First-principles data

We ran DFT (LDA) on Ag1 Mg1 Y2 (P4/mmm, #123) and found that its formation energy per atom is -0.22 eV atom⁻¹.

When ordered Ge0.75Si0.25 (R3m, #160) is calculated with DFT-HSE06 (remark: doubtful: it includes the strain energy of another functional's geometry), the formation energy per atom is 0.01 eV atom⁻¹.

When Bi1 Br1 Ca3 Cl2 (P4/mmm, #123) is calculated with DFT-HSE06, the formation energy per atom is -1.88 eV atom⁻¹.

When ordered Pd3AuZn1.5Cd0.5 (I4mm, #107) is calculated with r²SCAN+rVV10, the formation energy per atom is -0.43 eV atom⁻¹.

We ran DFT-HSE06 on NiPdAu2Sn8 (I4/mmm) and found that its formation energy per atom is -0.17 eV atom⁻¹.

We ran DFT (LDA) on TiCoBi (F-43m) and found that its formation energy per atom is -0.40 eV atom⁻¹.

When Sb4Se4I3Cl (Cm) is calculated with MACE-MPA-0+D3(BJ) (machine-learned potential), the formation energy per atom is -0.51 eV atom⁻¹.

We ran r²SCAN+D3(BJ) on Ca1 La1 Si2 (Cmcm, #63) and found that its formation energy per atom is -0.72 eV atom⁻¹.